Q: What does r²SCAN on HSE06 geometries give for a pair made of a magnesium-for-silicon substitution and an oxygen-for-nitrogen substitution in β-Si₃N₄ (charge 0, spin 1/2, on the N site with 3 Si at a mean 1.74 Å, about C1 symmetry, nucleus: N with 2 Si at 1.74 Å and 1 Mg at 2.00 Å, with the most spin)?
A: The ¹⁴N quadrupole coupling constant e²qQ/h is 4.40 MHz and the Voronoi spin population of the atom is 0.681 electrons.

Task: estimate the r²SCAN on HSE06 geometries result for a pair made of interstitial nitrogen and interstitial nitrogen in m-HfO₂ (charge -1, spin 1/2, about Ci symmetry, nucleus: N with 1 N at 1.16 Å and 3 Hf at 2.12 to 2.82 Å, part of the defect and with the most spin, mean of 2 alike).
Answer: ¹⁴N quadrupole coupling constant e²qQ/h 3.53 MHz and Voronoi spin population of the atom 0.346 electrons